Calculated properties

Si at the Σ13 (510) symmetric tilt grain boundary about [001] in bcc W (solute coverage of one atom per 0.77 nm²) was studied in RPBE (remark: the same calculation in r2SCAN missed its lab check), where its segregation energy from a substitutional site in bulk W (negative if bound) (most stable site) equals -1.89 eV.